{"compound": "RbPuCO5", "space_group": "No. 194", "method": "DFT-PBEsol", "shear modulus (Hill average) [GPa]": 23.02, "Young's modulus (Hill average) [GPa]": 55.76, "elastic constant C11 [GPa]": 120.5, "elastic constant C12 [GPa]": 43.71, "elastic constant C13 [GPa]": 14.07, "elastic constant C33 [GPa]": 19.88}
{"compound": "MgCd2Sn2S5", "space_group": "No. 166", "method": "DFT-PBEsol", "shear modulus (Hill average) [GPa]": 31.84, "Young's modulus (Hill average) [GPa]": 83.37, "elastic constant C11 [GPa]": 112.8, "elastic constant C12 [GPa]": 49.93, "elastic constant C13 [GPa]": 55.08}